HfZr$_{2}$TiO$_{8}$ (C222) (C222 order with 50% unlike pairs) was studied in SevenNet-0+D3(BJ) (machine-learned potential), where its V/N equals 13.7 Å3/atom.
Within GFN1-xTB (tight binding), Ga2AlP3 (P3m1) (-1.2% biaxial strain in the (0001) plane) is found to have a lowest q = 0 optical phonon frequency ν$_{opt}$ (minus sign if imaginary) of 45.84 cm⁻¹.
LaScO$_{3}$ (P3m1) was studied in DFT (PBEsol), where its effective mass of electrons equals 1.01 m_0.
FeRhNi2 (P3m1) was studied in DFT (PBE), where its density ρ equals 9.404 g/cm³, its ⟨d$_{NN}$⟩ equals 2.525 angstrom, its lattice parameter a equals 2.608 angstrom, its lattice parameter c equals 8.275 angstrom and its mean Rh-site bond distance (CN = 12) equals 2.615 angstrom.
Within rigid-ion Morse (force field), h-MgO (at 12 GPa) is found to have a lowest q = 0 optical phonon frequency ν$_{opt}$ (minus sign if imaginary) of 263.2 cm⁻¹.
TiGe (Fm$\bar{3}$m) was studied in DFT (PBE), where its elastic stiffness constant C$_{44}$ equals 5.89 GPa and its ν$_{VRH}$ equals 0.387.
Within DFT-LDA, GaAl$_{4}$P$_{4}$As (R3m) (at 8 GPa) is found to have an effective mass of electrons of 0.31 m_0.
As measured, KCaF3 (Pnma) has a band gap of 10.86 eV. Within GW (G0W0@PBE), KCaF$_{3}$ (Pm$\bar{3}$m) is found to have a calculated smallest valence-to-conduction band gap at the same k-point of 9.924 eV.
ZrTi$_{3}$N$_{4}$ (C2/m) (-0.75% uniaxial strain along [001]) was studied in DFT (PBE), where its lattice parameter a equals 10.19 angstrom, its b-axis length equals 3.076 angstrom, its lattice parameter c equals 5.300 angstrom, its density ρ equals 5.903 g/cm³, its ⟨d$_{NN}$⟩ equals 2.114 angstrom and its shortest bond length from N to its first coordination sphere equals 2.074 angstrom.
Within SevenNet-0 (machine-learned potential), Mn2PI (R-3m) (remark: not the ground state; doubtful: it relaxed to a cell whose proportions differ from the given one's by over 8%; without LO-TO splitting) is found to have a highest-frequency Γ mode without LO–TO splitting of 297 cm⁻¹.
Ti2W5 (Fmmm) was studied in DFT (PBE) (remark: doubtful: it includes the strain energy of another functional's geometry), where its formation energy equals -0.01 eV/atom.
As measured, TiRh3 (Pm-3m) has a density of 10.51 g/cm³ and a = 3.815 Å (77.5 to 80 at% Rh, annealed 600 to 1630 C). Within DFT (PBEsol), L12 TiRh$_{3}$ is found to have a density ρ of 10.78 g/cm³, a ⟨d$_{NN}$⟩ of 2.688 angstrom, a lattice parameter a of 3.801 angstrom and a mean Rh-site bond distance (CN = 12) of 2.688 angstrom.
Within MACE-MPA-0 (machine-learned potential), BaSrZrSnO$_{6}$ (Pmmm) (remark: without LO-TO splitting) is found to have a highest-frequency Γ mode without LO–TO splitting of 718 cm⁻¹.
La2O2Se (P-3m1) (+2% uniaxial strain along [0001], other dimensions held) was studied in DFT (PBEsol), where its reciprocal of the direction-averaged inverse hole effective mass equals 0.906 m_0, its total energy per atom referenced to zero strain equals 3.994 meV atom⁻¹ and its applied uniaxial stress (σ > 0 for tension) equals 3.187 GPa.
Within SCAN, SnSb7 (R3m) is found to have a V/N of 29.4 Å3/atom.
Within DFT (PBEsol), Ni$_{4}$GeSi$_{3}$ (P2$_{1}$/m) (on the lattice of Pt4GeSi3) is found to have a ⟨d$_{NN}$⟩ of 2.397 angstrom and a mean Ni-site bond distance (CN = 10) of 2.686 angstrom.
A sheet of GaTe was studied in HSE06@PBE, where its electron affinity (EA) equals 3.49 eV.
Within DFT (PBE), Ba2CdOsO6 (Fm-3m) is found to have a formation energy of -1.83 eV/atom.
Within DFT-LDA, a 2D slab of GeSb$_{2}$Se$_{4}$ (+2.4% biaxial strain in its plane) is found to have a calculated electronic band gap of 0.00 eV.
Pb$_{3}$ZrTi$_{2}$O$_{9}$ (Pm) (+3.6% biaxial strain in the (001) plane, other dimensions held) was studied in DFT (PBEsol), where its ⟨d$_{NN}$⟩ equals 2.022 angstrom, its shortest bond length from O to its first coordination sphere equals 1.747 angstrom and its largest O–ligand distance in the first coordination shell equals 2.269 angstrom.
Within DFT (PBEsol), PtPdGeSi (Pm) is found to have a formation energy of -0.59 eV/atom.
Within PBE+U, Na$_{3}$V$_{3}$O$_{8}$ (P$\bar{3}$m1) is found to have a net magnetization of 0.00 Bohr magnetons per atom.
Within DFT (PBEsol), Sn$_{3}$PbGe$_{4}$Si$_{4}$ (Cm) is found to have a calculated electronic band gap of 0.00 eV.
Within DFT-LDA, Sc$_{2}$Ge$_{2}$Te$_{5}$ (P$\bar{3}$m1) (-0.75% biaxial strain in the (0001) plane) is found to have a V/N of 26.9 Å3/atom.
MgZnSe$_{2}$ (P$\bar{4}$m2) (-0.5% biaxial strain in the (100) plane) was studied in DFT (PBE), where its reciprocal of the direction-averaged inverse hole effective mass equals 0.354 m_0, its total energy per atom referenced to zero strain equals 0.477 meV atom⁻¹ and its mean biaxial stress (tension positive) equals -0.469 GPa.
SiGe3N4O2 (P1) was studied in PBE+D3, where its calculated electronic band gap equals 3.09 eV.
Within MACE-MPA-0 (machine-learned potential), fluorite IrO$_{2}$ is found to have an energy relative to the Pa$\bar{3}$ phase of 282.4 meV atom⁻¹.
CrPO$_{5}$ (P4/n) was studied in MACE-MPA-0 (machine-learned potential) (remark: doubtful: it relaxed to a cell whose proportions differ from the given one's by over 8%), where its elastic stiffness constant C$_{11}$ equals 82.06 GPa, its elastic stiffness constant C$_{12}$ equals 50.45 GPa, its elastic stiffness constant C$_{13}$ equals 3.86 GPa, its elastic stiffness constant C$_{33}$ equals 0.06 GPa and its elastic stiffness constant C$_{44}$ equals 2.98 GPa.
Ni$_{3}$GeSi (Cmcm) (+3% shear strain between [001] and [100]) was studied in DFT (PBEsol), where its ⟨d$_{NN}$⟩ equals 2.310 angstrom, its shortest bond length from Ni to its first coordination sphere equals 2.291 angstrom and its largest Ni–ligand distance in the first coordination shell equals 2.644 angstrom.
As measured, Ir (Fm-3m) has a longitudinal speed of sound of 5.444 km/s (298 K, quasi-isotropic), a transverse speed of sound of 3050 m/s (fcc) and a Debye temperature of 425 K (fcc, 0 K). Ir was studied in GFN1-xTB (tight binding), where its polycrystalline longitudinal sound velocity equals 4.139 km/s, its polycrystalline transverse sound velocity equals 2.288 km/s and its Debye temperature Θ$_{D}$ from the average sound velocity equals 306.1 K.
Within DFT (PBEsol), Ti$_{3}$W$_{3}$Al$_{2}$C$_{4}$ (P3m1) is found to have a formation energy of -0.48 eV/atom.
PtNiGe (P6$_{3}$/mmc) was studied in rSCAN, where its electronic density of states near the Fermi level (within about 0.2 eV) equals 0.564 states/eV per atom.